DFT results

Within PBE0-D3(BJ), gaseous Ga(SH)3 is found to have a Ga-S distance (centre to ligand) of 2.186 Å, an intrinsic atomic orbital charge on the central Ga of 0.55 e and a Bader charge on the central Ga of 1.28 e.

Within ωB97X-D3(BJ), gaseous Ga(SH) (name: (sulfanyl)gallium) is found to have a Ga-S distance of 2.283 Å.

gaseous Ga(SMe)3 was studied in PBE0-D3(BJ), where its Ga-S distance (centre to ligand) equals 2.182 Å, its intrinsic atomic orbital charge on the central Ga equals 0.48 e and its Bader charge on the central Ga equals 1.24 e.